| Crystal | System | Method | Cr-P distance [Å] |
|---|---|---|---|
| gaseous Cr(PF3) | name: (trifluorophosphine)chromium | ωB97X-D3(BJ) | 2.688 |